1. Ta2NiPt3 in Pmmm: DFT (r2SCAN) total magnetic moment per atom 0.00 μB/atom
2. Bi₂Li₅K₃ in P-3m1: r2SCAN+rVV10 (remark: the magnetic order is undecided) total magnetic moment per atom 0.06 μB/atom